DFT results

a-Al0.5Ca0.5O0.76N0.33/4H-SiC interface / r²SCAN with hybrid band edges (remark: a learned potential made the glass; this method failed a lab check: barrier for electrons) / CBO (Al0.5Ca0.5O0.76N0.33 relative to 4H-SiC) 0.037 eV
1L-Bi2Te3 contacted by TaN(100) / r²SCAN+rVV10 with HSE06 band edges (remark: this method failed a lab check: a barrier's change between two contacts, against spectra) / n-SBH -1.139 eV / p-SBH 1.577 eV
a-Ti0.8Y0.2O1.9/1L-MoS2 interface / r²SCAN with hybrid band edges (remark: a learned potential made the glass; this method failed its lab check) / CBO (Ti0.8Y0.2O1.9 relative to MoS2) 0.933 eV
interface between V3Pd and InGaP2(001) / r²SCAN with HSE06 band edges (remark: this method failed its lab check) / n-SBH 0.89 eV / p-SBH 0.84 eV
CuS2(100) [Pa-3] on Pb2ZrTiO6(110) [I4mm] [perovskite (100)] / r²SCAN+rVV10 with HSE06 band edges (remark: this method failed a lab check: a barrier's change between two metals on one substrate) / n-SBH 2.77 eV
AlPO4(10−12)/Ag(111) interface / r²SCAN+rVV10 with HSE06 band edges / n-SBH 2.86 eV
amorphous Ba2Sc2O5 on SiGe3 / r²SCAN with hybrid band edges (remark: a learned potential made the glass; this method failed its lab check) / CBO (Ba2Sc2O5 relative to SiGe3) 2.326 eV
NbSe3(001) [P21/m] on ZnSnAs2(110) [I-42d] / r²SCAN+rVV10 with HSE06 band edges (remark: this method failed a lab check: a barrier's change between two metals on one substrate) / n-SBH 0.26 eV / p-SBH 0.38 eV
Er(10-11) [P63/mmc] on KHgF3(110) [Pm-3m] / r²SCAN+rVV10 with HSE06 band edges (remark: this method failed a lab check: a barrier's change between two metals on one substrate; 4f levels left out) / n-SBH 0.27 eV
LaInO3(010)/Co(0001) interface / r²SCAN+rVV10 with HSE06 band edges (remark: the interface didn't stay intact) / n-SBH 1.46 eV
amorphous Sc0.7Ta0.3O1.8 on GaN / r²SCAN with hybrid band edges (remark: a learned potential made the glass; this method failed a lab check: barrier for electrons) / CBO (Sc0.7Ta0.3O1.8 relative to GaN) 1.283 eV
monolayer BiOCl on Cu(100) / r²SCAN+rVV10 with HSE06 band edges (remark: this method failed a lab check: a barrier's change between two contacts, against spectra) / n-SBH -0.46 eV